Simulation summary

PdCo<sub>2</sub>Si<sub>4</sub> (#166) was studied in MACE-MPA-0 (machine-learned potential), where its shear modulus (Hill average) equals 54.52 GPa, its Young's modulus (Hill average) equals 145.9 GPa, its elastic constant C11 equals 194.5 GPa, its elastic constant C12 equals 130.9 GPa, its elastic constant C13 equals 96.43 GPa and its elastic constant C33 equals 334.0 GPa.
Within PET-OMat-S (machine-learned potential), PbGe<sub>7</sub>SeTe<sub>7</sub> (#8) is found to have a shear modulus (Hill average) of 16.80 GPa, a Young's modulus (Hill average) of 42.50 GPa, a Poisson's ratio (Hill average) of 0.265, a longitudinal speed of sound in a polycrystal of 2.950 km/s, a transverse speed of sound in a polycrystal of 1.668 km/s and an elastic Debye temperature of 179.8 K.
Within PET-OMAD-S (machine-learned potential), Cd<sub>3</sub>ZnSTeSe<sub>2</sub> (#38) is found to have a shear modulus (Hill average) of 16.87 GPa, a Young's modulus (Hill average) of 45.47 GPa, a Poisson's ratio (Hill average) of 0.348, a longitudinal speed of sound in a polycrystal of 3.623 km/s, a transverse speed of sound in a polycrystal of 1.750 km/s and an elastic Debye temperature of 194.9 K.
CdZn<sub>4</sub>Se<sub>3</sub>Te<sub>2</sub> (#8) was studied in MACE-MPA-0 (machine-learned potential), where its shear modulus (Hill average) equals 19.97 GPa, its Young's modulus (Hill average) equals 52.45 GPa, its Poisson's ratio (Hill average) equals 0.313, its longitudinal speed of sound in a polycrystal equals 3.730 km/s, its transverse speed of sound in a polycrystal equals 1.945 km/s and its elastic Debye temperature equals 215.3 K.